{"formula": "SnSi4GeC4", "sg": "Cm", "xc": "DFT (LDA)", "remark": "doubtful: it includes the strain energy of another functional's geometry", "mixing enthalpy with respect to Imm2 SnSi4Ge5 and Imm2 SnSi4C5 [meV per atom]": 183.5}